Formula  Symmetry  Method  Result
As4CdGeIn2  I-42m  the study of doping limits (r2SCAN+rVV10, against HSE06's band edges)  n-type doping limit below the CBM -0.29 eV; Fermi-level limit for hole doping, measured upward from the top of the valence band 0.13 eV
LSO  P2_1/c  r2SCAN+rVV10  elongation of the Wulff shape 1.52; equilibrium morphology flatness 1.13; surface area fraction of the dominant form on the equilibrium crystal shape 32 %; weighted surface energy γ̄ (Wulff shape) 1.23 J/m^2; energy of formation for a particle 5 nanometres in size -3.533 eV per atom; particle sphericity from the Wulff construction 0.86